## In2Ga3As5 (space group R3m), -1% biaxial strain in the (0001) plane
PET-OMat-S (machine-learned potential) results
cell volume per atom: 25.8 A^3/atom